First-principles data

## HgSnSr [P6₃mc], r2SCAN structure
r2SCAN + Boltzmann transport with a constant mean free path results
remark: this method missed its lab check; its Fermi surface is small, so slight doping could change this greatly
apparent charge-carrier density from the modulus of the mean Hall constant at 295 K: 0.0799 ×10²² cm⁻³
Hall mobility μH at 295 K per nanometer of mean free path: 5.06 cm²/Vs

## isolated system of one neutral calcium atom and one neutral xenon atom, lowest electronic state found, spin-unrestricted
scalar-relativistic r2SCAN results
spin-squared expectation value ⟨S²⟩ at 1.2 Å: 6.01
spin-squared expectation value ⟨S²⟩ at 1.3 Å: 1.00
spin-squared expectation value ⟨S²⟩ at 1.4 Å: 2.00
spin-squared expectation value ⟨S²⟩ at 1.5 Å: 0.00
spin-squared expectation value ⟨S²⟩ at 1.6 Å: 0.00
spin-squared expectation value ⟨S²⟩ at 1.8 Å: 0.00

## amorphous InGaZnO4 of low density (5.24 g/cm³), O atom (neighbours Zn at 1.99 Å (which has 4 O), In at 2.14 Å (4 O), In at 2.16 Å (4 O), In at 2.38 Å (6 O); 2.74 Å from the defect) at an O vacancy (charge +1; the missing O was bonded to 2 In and 2 Zn; nearest metals In at 2.2 Å, Zn at 2.4 Å, In at 2.5 Å, Zn at 2.6 Å and Ga at 3.7 Å)
LAK on r2SCAN geometries results
remark: not checked against measurements; a learned potential made the glass; this form is never the stable one in HSE06
isotropic hyperfine interaction constant of the ¹⁷O nucleus: -63.3 MHz
smallest-magnitude principal value of the ¹⁷O hyperfine tensor: -54.9 MHz
¹⁷O hyperfine principal value (intermediate in magnitude): -55.2 MHz
¹⁷O HFC tensor principal value of greatest magnitude: -79.9 MHz

## Si [Fd3̄m], Si-site Mg impurity at the 90-degree Shockley partial dislocation, Burgers vector 1/6⟨112⟩, line along ⟨110⟩, glide plane (111), core structure: glide set, with the double-period reconstruction, one defect per 15.4 Å of line
HSE06 on r2SCAN geometries results
remark: the same calculation in r2SCAN missed its lab check
defect–dislocation interaction energy at EF = Eg/2 above the VBM, attraction counted as positive, charge 0 at the core and -1 in bulk: 1.22 eV
Eb to the dislocation (q = +1, Eb > 0 attractive): 1.26 eV
Eb to the dislocation (q = 0, Eb > 0 attractive): 1.35 eV
Eb to the dislocation (q = -1, Eb > 0 attractive): 1.04 eV
Eb to the dislocation (q = -2, Eb > 0 attractive): 1.04 eV

## amorphous Si3N4 with 4.3 NH2 and 4.3 NH per nm², reaction [C5H7O2]* + Ru(chd)(CO)3 → [C5H7O2]Ru(chd)(CO)2* + CO (Ru(chd)(CO)3 = tricarbonyl(1,3-cyclohexadiene)ruthenium) at a full inhibitor layer of acetylacetone (enol) (bound by Hacac + NH2* → C5H7O2* + NH3; 3.4 per nm²), less one molecule per cell,, 1.16 nm² cell
rev-vdW-DF2//r2SCAN+rVV10 results
remark: not checked against measurements; its edge-sharing tetrahedra may be unusually reactive; one patch of a glass that a learned potential made; the separated products may be too high; the slab has a lower form
energy of the separated products relative to the separated reactants: 0.87 eV

## SiClI on a tetragonal MoSi₂(110) surface terminated by both Mo and Si atoms
rev-vdW-DF2 results
remark: some starts fell apart, so it may be short-lived
Bader charge on the adsorbate (net): -0.32 e
change in work function due to adsorption of one adsorbate per 1.25 nm²: 0.30 eV
upper end of the adsorbate's harmonic vibrational spectrum: 488 1/cm

## W [Im-3m], off-center B on W's site
LAK + defect scattering theory results
remark: spin-orbit coupling would change it
specific residual resistivity (dilute limit): 14.7 μΩ cm per at.%

## reaction 8/3 MoSi2(s) + Mo(C6H6)2(g) → 11/3 MoC(s) + 16/3 SiC(s) + 3 CH4(g)
r2SCAN+rVV10//rev-vdW-DF2 results
remark: this method missed its lab check, putting depositions too far uphill
electronic contribution to the reaction energy: -6.41 eV
ΔG_rxn (200 °C, each gas at 1 bar): -7.71 eV
ΔG_rxn (300 °C, each gas at 1 bar): -7.90 eV
ΔG_rxn (400 °C, each gas at 1 bar): -8.10 eV

## α-quartz SiO2 [P3221], Zr on Si's site, charge -1, spin 1/2, about C2 symmetry
r2SCAN on HSE06 geometries results
remark: a lower, rearranged state exists
net unpaired spin on all oxygen atoms combined: 0.36 electrons
net unpaired spin on all silicon atoms combined: 0.03 electrons
net unpaired spin on all zirconium atoms combined: 0.61 electrons

## In-Ga-Zn oxide (amorphous, 1:4:1 metal atomic ratio), Ga atom (bonded to 4 O and 1 H; to 4 O without the defect; 1.66 Å from the defect) at interstitial H (charge -1; as H on metal; nearest metals Ga at 1.6 Å, Ga at 1.7 Å, Ga at 2.9 Å, Ga at 3.1 Å and Ga at 3.2 Å)
HSE06 on r2SCAN geometries results
remark: such values missed their lab check; a learned potential made the glass; usually not the lowest form at this charge
⁷¹Ga quadrupolar coupling constant C_Q: 16.4 MHz

## the aqueous cleavage of the Ge-O bond of Ge(OH)3-OGeH3 (a cluster model of GeO2) by F⁻, 3 further explicit waters, etchant at 1 mol/L, associative path
r2SCAN-D4/SMD//B3LYP-D4 results
remark: this method missed its lab check
Gibbs free energy of the product complex relative to the separated reactants at 25 °C: 15.2 kJ mol⁻¹

## gas-phase dissociative electron attachment e⁻ + ZnEt2(thf) → ZnEt(thf)⁻ (as loosely held pieces) + C2H5, thf: tetrahydrofuran
B2GP-PLYP-D3(BJ)//ωB97X-D3(BJ) results
remark: not checked against measurements
Eth (thermochemical, 0 K): 2.11 eV